DFT results

| Compound | Space group | System | Theory | Calculated energy gap [eV] | measured |
|---|---|---|---|---|---|
| WMo2Cr | No. 216 | -2.25% biaxial strain in the (001) plane, other dimensions held | HSE06 | 0.00 | - |
| PtP2 | Pa-3 | on the lattice of PtAs2 | HSE06 | 0.89 | - |
| Ag3PO4 | R3c | - | PBEsol | 0.86 | - |
| ordered SrS0.75Se0.25 | No. 221 | - | AM05 | 2.38 | - |
| AuBS2 | No. 4 | - | GW (G₀W₀@HSE06) | 1.78 | - |
| In2Ga2PAs3 | No. 156 | at 4 GPa | HSE06 | 0.74 | - |
| FeTe (iron telluride) | No. 194 | - | MS-PBEl | 0.00 | - |
| TeO2 (tellurium dioxide) | No. 43 | - | HSE06 | 4.45 | TeO2 (α, P41212): optical gap 3.75 eV |